DFT results

| crystal | space group | method | remark | result | measured |
|---|---|---|---|---|---|
| CaCu3Tc4O12 | Im-3 | r2SCAN+U+rVV10 | the magnetic order is undecided | total magnetic moment per atom 0.00 μ_B/atom | - |
| B2Nb7 | Pmmn, orthorhombic | r2SCAN meta-GGA | - | formation energy -0.37 eV per atom | - |
| MoO6Sc2 | P-31m, trigonal | r2SCAN meta-GGA | - | formation energy -2.87 eV per atom | - |
| RhSbSe5Zr | P63mc, hexagonal | r2SCAN+rVV10 | the magnetic order is undecided | maximum on-site magnetic moment 0.08 μ_B; net magnetization 0.01 T; magnitude of the spin polarization at the Fermi level 58 %; energy of the lowest non-ferromagnetic order relative to the ferromagnetic state 3 meV per magnetic atom | - |
| HfMg2V | P4/nmm, tetragonal | r2SCAN meta-GGA | - | maximum on-site magnetic moment 1.76 μ_B; net magnetization 0.00 T; magnitude of the spin polarization at the Fermi level 0.00 % | - |
| As2In2TeZn(010) | Cc, monoclinic | r2SCAN meta-GGA | - | E_vac − E_VBM 5.19 eV | - |
| SrY2NiO5 | P4/mbm | r2SCAN+U | - | mass per unit volume 5.89 g/cm^3; energy above the convex hull of competing phases 58 meV atom⁻¹ | - |
| B20 cobalt monosilicide | P213, cubic | r2SCAN meta-GGA | - | formation energy -0.47 eV per atom | formation enthalpy -100 kJ/mol (298 K) |